With r2SCAN+U, we obtain for AgV2O6 (space group C2/c) a bulk modulus of 52 GPa.